Calculated properties

| compound | space group | system | theory | remark | defect formation energy [eV] |
|---|---|---|---|---|---|
| AuCuIn4 | P4/mmm | neutral Cu vacancy, 24-atom cell, from the pure elements | DFT (LDA) | doubtful: it includes the strain energy of another functional's geometry | 0.4 |
| NSc3Zn | Imma | neutral antisite Zn on the N sublattice, 30-atom host supercell, chemical potentials taken from the elemental phases | DFT (PBEsol) | - | 8.1 |
| H6LuNaRu | F-43m | neutral He interstitial defect, 36-atom host supercell, chemical potentials taken from the elemental phases | MS-PBEl | - | 1.4 |
| LaBiO3 | P21/c | neutral La vacancy, 40-atom cell, from the pure elements | DFT (PBEsol) | - | 8.7 |
| InPtRh2 | P4/mmm | neutral antisite Rh on the In sublattice, 32-atom host supercell, chemical potentials taken from the elemental phases | PET-OMAD-S (machine-learned potential) | - | 0.7 |
| B3Ti2 | Cmcm | neutral B vacancy (site 1 of 3), B-rich environment, 50 atoms per supercell | DFT (PBEsol) | - | 3.7 |
| F6HgNaRb | P312 | neutral F interstitial, 27-atom host supercell, chemical potentials taken from the elemental phases | DFT (LDA) | doubtful: it includes the strain energy of another functional's geometry | -0.5 |
| AgNiS4 | P2/c | neutral S vacancy (site 2 of 2), 24-atom host supercell, chemical potentials taken from the elemental phases | vdW-DF-cx | doubtful: it includes the strain energy of another functional's geometry | 1.2 |
| Cu2RhTa | I-4m2 | neutral antisite Rh on the Ta sublattice, 36-atom host supercell, chemical potentials taken from the elemental phases | hybrid DFT (HSE06) | doubtful: it includes the strain energy of another functional's geometry | 0.4 |
| Cd2Hg5Te7 | I-4m2 | neutral Cd vacancy, 28-atom host supercell, chemical potentials taken from the elemental phases | hybrid DFT (HSE06) | doubtful: it includes the strain energy of another functional's geometry | 3.3 |
| Ge3SiSn2 | I-4m2 | neutral Ge vacancy (next to 4 Sn), 30-atom host supercell, chemical potentials taken from the elemental phases | DFT (PBEsol) | - | 1.1 |
| vacancy-ordered double perovskite Cl6Rb2Zr | Fm-3m | neutral H interstitial defect, 36-atom host supercell, chemical potentials taken from the elemental phases | BLYP | doubtful: it includes the strain energy of another functional's geometry | 2.5 |
| HfWRuC | P-6m2 | neutral W interstitial, 32-atom cell, from the pure elements | hybrid DFT (HSE06) | doubtful: it includes the strain energy of another functional's geometry | 1.4 |
| Al3CuLa2 | P6_3/mmc | neutral Al interstitial, 36-atom host supercell, chemical potentials taken from the elemental phases | r2SCAN+SOC | doubtful: it includes the strain energy of another functional's geometry | 1.6 |
| Ag3Sc2 | I4/mmm | neutral Sc vacancy, Sc-rich environment, 25 atoms per supercell | hybrid DFT (HSE06) | doubtful: it includes the strain energy of another functional's geometry | 2.2 |
| C2K2MgO6 | R-3m | neutral O vacancy, 44-atom host supercell, chemical potentials taken from the elemental phases | DFT (r2SCAN) | - | 5.1 |
| BeGeK2Te4 | I-4 | neutral Ge vacancy, 32-atom host supercell, chemical potentials taken from the elemental phases | DFT (PBEsol) | - | 1.6 |
| Ag3In3Ni4 | P-3m1 | neutral Ni vacancy (site 2 of 2), 30-atom host supercell, chemical potentials taken from the elemental phases | hybrid DFT (HSE06) | doubtful: it includes the strain energy of another functional's geometry | -0.2 |
| Ba4MnO8Ta | Cmmm | neutral O vacancy (next to 1 Mn and 1 Ta), 28-atom host supercell, chemical potentials taken from the elemental phases | mBEEF | doubtful: it includes the strain energy of another functional's geometry | 5.4 |
| Al5InP6 | C222 | neutral Al vacancy (site 3 of 3), 24-atom host supercell, chemical potentials taken from the elemental phases | DFT (LDA) | doubtful: it includes the strain energy of another functional's geometry | 5.2 |
| Co2Cu3Zr3 | P31m | neutral Zr vacancy, 24-atom host supercell, chemical potentials taken from the elemental phases | DFT (r2SCAN) | - | 3.6 |
| Mg3La4Co2 | P2/m | neutral Mg vacancy (10-fold site), 36-atom cell, from the pure elements | DFT (PBEsol) | - | 1.2 |
| Pb7Se3Te4 | Cm | neutral antisite Te on the Pb sublattice (site 7 of 7), 42-atom host supercell, chemical potentials taken from the elemental phases | hybrid DFT (HSE06) | doubtful: it includes the strain energy of another functional's geometry | 2.3 |
| AlCuMg3PtY3 | P3 | neutral Y vacancy, 27-atom host supercell, chemical potentials taken from the elemental phases | DFT (r2SCAN) | - | 3.0 |
| AgCl3Mg | R-3 | neutral Ag vacancy, 40-atom host supercell, chemical potentials taken from the elemental phases | DFT (r2SCAN) | - | 1.2 |
| MoSeTe3W | Pmm2 | neutral Te vacancy (site 3 of 3), 24-atom host supercell, chemical potentials taken from the elemental phases | rev-vdW-DF2 | doubtful: it includes the strain energy of another functional's geometry | 2.4 |
| Ba7BiSb2O2 | I4/mmm | neutral Ba vacancy (site 2 of 3), 24-atom cell, from the pure elements | r2SCAN+SOC | doubtful: it includes the strain energy of another functional's geometry | 1.4 |
| N4ZnZr8 | P-1 | neutral N vacancy, 26-atom host supercell, chemical potentials taken from the elemental phases | DFT (PBEsol) | doubtful: it relaxed to a cell whose proportions differ from the given one's by over 8% | 4.2 |
| Cd2MgSe3 | Cm | neutral Cd interstitial, 24-atom host supercell, chemical potentials taken from the elemental phases | optB86b-vdW | doubtful: it includes the strain energy of another functional's geometry | 2.4 |
| W2Mo2STe7 | P3m1 | neutral Te vacancy (site 6 of 7), 36-atom cell, from the pure elements | rVV10 | doubtful: a reported test of magnetic order or of stability may not show what is said of it | 1.9 |
| CaLaPt4Sn2 | P-6m2 | neutral Ca interstitial, 32-atom cell, from the pure elements | MACE-MPA-0 (machine-learned potential) | - | 0.0 |
| Mg14CuAl | P-6m2 | neutral Mg vacancy (next to 2 Al and 10 Mg), 48-atom cell, from the pure elements | hybrid DFT (HSE06) | doubtful: it includes the strain energy of another functional's geometry | 0.9 |